DFT results

Formula & Space group & Functional & Shear modulus [GPa] & Young's modulus [GPa] \\
\hline
Pr$_2$Au$_5$Zn$_5$ & Pmmm & r2SCAN+rVV10 & 41 & 111 \\
langasite-type Ba$_3$Ga$_3$NbSi$_2$O$_{14}$ & - & r²SCAN & 48 & 124 \\
Co2ZnB & C2/m, no. 12 & GGA-PBEsol & 81 & 214 \\
Fe$_6$CoSi & P4/mmm & r²SCAN & 88 & 227 \\
FeV16Si7O56 & P-1 & r²SCAN & 49 & 101 \\
SrCo2V2O8 & I41/acd & r2SCAN+U & 39 & 103 \\
HfMoN$_2$ & Pmmn & r²SCAN & 207 & 511 \\
Ba5Bi2O2 & P4/mmm & r2SCAN+rVV10 & 17 & 46 \\
K$_2$Pt$_2$Sn & Immm & r2SCAN+rVV10 & 22 & 58 \\
Zr$_{19}$C$_{18}$O & R-3 & r²SCAN & 176 & 421 \\
Ga4GeSb2Te & I-42m & r2SCAN+rVV10 & 34 & 85 \\
Mn$_2$Fe$_5$Al & P4/mmm & r²SCAN & 77 & 198 \\
HfCoGe & Pnma & r²SCAN & 78 & 202 \\
MgV$_2$O$_4$ & I4$_1$/a & r2SCAN+U & 71 & 187 \\
Rb$_2$CrS$_3$ & C2/c & r2SCAN+rVV10 & 13 & 33 \\
Fe$_8$Co$_2$Ga & C2/m & r²SCAN & 92 & 236 \\
Sr2ZnS3 & Pnma & r2SCAN+rVV10 & 33 & 83 \\
Ta11IrSi24 & C2 & r²SCAN & 147 & 353 \\
Rb$_3$Hg$_2$Cl$_2$F$_5$ & I4/mmm & r²SCAN & 12 & 33 \\
Sc$_2$Ni$_2$Sn & P4/mbm & r²SCAN & 44 & 117 \\
La$_2$GdO$_3$ & P-3m1 & r2SCAN+rVV10 & 74 & 188 \\
LiPt$_7$ & Fm-3m & r²SCAN & 83 & 224 \\
TiBe$_4$ & I4/mmm & r²SCAN & 100 & 237 \\
Ca2AuGa7 & P4mm & r²SCAN & 25 & 67 \\
Ta4W3 & I4/mmm & r²SCAN & 76 & 206 \\
Heusler Co2MnGa & Fm-3m & r²SCAN & 102 & 261 \\
ZrPdGe & Pnma & r²SCAN & 83 & 212 \\
La$_3$RhO$_6$ & R-3 & r²SCAN & 45 & 121 \\
Al7CrTa16O48 & Fmmm & r²SCAN & 128 & 329 \\
SrCa$_2$F$_6$ & I4/mmm & r2SCAN+rVV10 & 41 & 106 \\
FePd$_6$Au & Fm-3m & r²SCAN & 56 & 153 \\
PuHgBi$_2$ & P4/mmm & r²SCAN & 15 & 40 \\